Simulation summary

According to BEEF-vdW, HfPt9Sn2 intermetallic in P4/mmm has a density of states within about 0.4 eV of the Fermi energy of 0.320 states/eV per atom.
At the HSE06 level, titanium indium gallium nitride (Ti9In2GaN3) in P-3m1 shows a density of states within about 0.4 eV of the Fermi energy of 0.722 states/eV per atom.
At the r²SCAN level, a neutral vacant copper site (Va(Cu)) in BaCu intermetallic in R-3m (28-atom host supercell) (remark: doubtful: the average over energy may be far from the value at the Fermi level itself, and can even change the other way) shows a density of states within about 0.4 eV of the Fermi energy of 0.780 states/eV per atom.
At the HSE06 level, titanium indium nitride (Ti2InN) in R-3m shows a density of states within about 0.4 eV of the Fermi energy of 0.371 states/eV per atom.
According to r²SCAN, tin-site germanium (Ge(Sn)) (site 2 of 2) in Mn2CoSn3 intermetallic in Cmmm (1 in every 18 substituted) has a density of states within about 0.4 eV of the Fermi energy of 0.536 states/eV per atom, a spin polarisation of the electronic states near the Fermi level of -10.17 %, a total spin magnetic moment of the cell of 47.48 μ_B and a largest single-site spin moment (m_max) of 3.472 μ_B.
According to HSE06, germanium-site aluminum (Al(Ge)) (next to 4 Ni, 4 Pt and 1 Rh) in rhodium platinum nickel germanide (RhPtNi2Ge2) in P4mm (dopant: Al, 25%) has a density of states within about 0.4 eV of the Fermi energy of 0.349 states/eV per atom.
According to r2SCAN+SOC, scandium-site tin (Sn(Sc)) in ScTe (scandium monotelluride) in P6_3/mmc (dopant: Sn, 25%) has a density of states within about 0.4 eV of the Fermi energy of 0.611 states/eV per atom.
At the PBEsol level, nickel-site platinum (Pt(Ni)) in Rh3Ni intermetallic in Pm-3m (1 in every 8 substituted) shows a density of states within about 0.4 eV of the Fermi energy of 1.501 states/eV per atom, a spin polarisation of the electronic states near the Fermi level of -4.02 % and a largest single-site spin moment (m_max) of 0.835 μ_B.